Computed values

Crystal	Space group	System	Functional	Remark	Result
NaAgTeI6	R3	-	rVV10	-	volume 37.1 Å³/atom
La2AgSi3	P-6m2	-	MACE-MPA-0 (machine-learned potential)	-	volume 22.8 Å³/atom
BaSiSe3	C2/m	Al substituting for Si, 1 in 8	vdW-DF-cx	-	theoretical widest gap near the Fermi level 2.278 eV; theoretical gap between filled and empty levels 0.000 eV
zinc metatitanate	P-1	(110) surface plane, 11.7 Å film	HSE06 hybrid DFT	-	electron affinity 2.44 eV
Y6Mn2Al2PS13	P1	-	mBEEF	not the ground state	largest spin moment on one atom 4.213 μB
Tl4PbTe3	I4/mcm	antimony incorporated on the tellurium sublattice (8-fold site), 1 in 12	DFT (PBEsol)	doubtful	substitution energy 1.04 eV
Sr2PdGa3	P-6m2	neutral native palladium interstitial, 24-atom cell	r2SCAN meta-GGA	-	density of states within about 0.4 eV of the Fermi level 0.523 states/eV per atom
Al3B5N5P3	Cm	2D form, 1 layer	optB88-vdW	doubtful	ionization energy 5.11 eV
Ti5O9	P-1	-	DFT-LDA	-	density of states within about 0.4 eV of the Fermi level 0.576 states/eV per atom; spin polarisation near the Fermi level 10.02 %; largest spin moment on one atom 0.304 μB
ZrIBr2	Amm2	tellurium incorporated on the bromine sublattice (site 1 of 3), 1 in 16	PET-OMat-S+D3(BJ) (machine-learned potential)	-	substitution energy 1.39 eV
TaNb5As2P4	P1	neutral vacancy on the phosphorus sublattice (site 3 of 4), 48-atom cell, from the pure elements	MS0	doubtful: it includes the strain energy of another functional's geometry	formation energy 4.30 eV
TiNi3Si4	Pmc21	neutral vacancy on the nickel sublattice (12-fold site), 32-atom cell	r2SCAN meta-GGA	-	density of states within about 0.4 eV of the Fermi level 0.408 states/eV per atom
ordered In0.5Ga0.5BAs2	P1	(010) surface plane, 7.4 Å film	HSE06 hybrid DFT	-	theoretical smallest direct gap 1.462 eV
ordered Hf0.5Ti0.5NbO4	Cmm2	-	MACE-MPA-0 (machine-learned potential)	-	volume 12.1 Å³/atom
Pt4Pd3	Immm	(010) surface, 7.8 Å film	EAM (force field)	-	surface energy 2.02 J/m2
YBiO2I2	P4mm	2D form, 1 layer	HSEsol	-	theoretical smallest direct gap 3.218 eV